## AlGa4N2As3 [R3m], -1% axial strain in the [1-100] direction
SevenNet-l3i5 (machine-learned potential) results
volume: 18.1 Å³ per atom

## FeMn2Si [P4/mmm]
RPA@PBEsol results
remark: doubtful: it includes the strain energy of another functional's geometry
ΔH_f: -0.21 eV atom⁻¹

## Al5Sb3Se3 [Pmm2]
HSE06 hybrid DFT results
ΔH_f: -0.57 eV atom⁻¹

## InCd2LiSe4 [I-42m], biaxially strained by +3% in the (001) plane
HSE06 hybrid DFT results
a: 6.261 Å
cell parameter along the c axis: 11.52 Å
crystallographic density D_x: 4.872 g/cm³
average nearest-neighbour interatomic distance: 2.622 Å
minimum first-shell distance around Li: 2.613 Å
maximum distance from Li to its first-shell neighbors: 2.613 Å